Formula, Space group, System, observed, Functional, Calculated bandgap energy [eV]
GaIn2N3, I4/mmm, -, -, WC, 0.17
SiO2, P1, "+1% biaxial strain in the (001) plane, other dimensions held", "unstrained SiO2 (amorphous, fused silica): band gap = 9.0 eV (298 K)", HSE06@PBE, 7.42
wurtzite zinc selenide, -, (0001) plane strained biaxially by +1.5%, "unstrained ZnSe (wurtzite, P63mc): band gap = 2.8 eV", DFT (LDA), 1.07
CdTe (cadmium telluride), -, -, "band gap = 1.43 eV (zincblende, 298 K)", GW (G₀W₀@PBE), 1.45